DFT results

Compound & System & Functional & Remark & s contribution to the local spin moment in the PAW sphere [electrons] & p component of the local spin magnetization in the PAW sphere [electrons] & d component of the site-projected spin magnetisation (PAW sphere) [electrons] \\
\hline
amorphous phase of InGaZnO₄ (3 K/ps quench) & In atom (neighbours O at 2.02, 2.03, 2.14, 2.26 and 2.61 Å; nearest metal Ga at 3.16 Å; 4.32 Å from the defect) at an O vacancy (charge +1; the missing O was bonded to 3 Ga; nearest metals Ga at 1.8 Å, Ga at 2.0 Å, Ga at 2.4 Å, Ga at 2.8 Å and Zn at 3.4 Å) & HSE06 on r2SCAN geometries & a learned potential made the glass; this form is never the stable one in HSE06 & -0.001 & -0.001 & 0.000 \\